thermal ALD recipe for Ni2Al3 that doses Ni(Me-amd)2, AlI3 and H2 in that order onto the Al-terminated Ni2Al3(10-11) substrate, doses: 10 Pa for 2 s then 100 Pa for 10 s then 100 Pa for 10 s, with 5 s purges, Me-amd: N,N'-dimethylacetamidinate by a mean-field microkinetic model on rev-vdW-DF2 (worse than guessing on published processes) (remark: this model missed its lab check; growth from the precursor alone may be false; the precursor already loosens a ligand as it lands; the model has no sink for the precursor's carbon, so any that stays limits growth; saturation is unsure, as dense layers rebuild the surface; by-products leave only because the model's crowding weakens their binding; unlimited, CVD-like growth from an endless supply of gas, off the film's composition, with solid C favoured; not yet steady) => net per-cycle Al growth at 100 °C 0.00 atoms/nm², net per-cycle Ni growth at 100 °C 0.78 atoms/nm²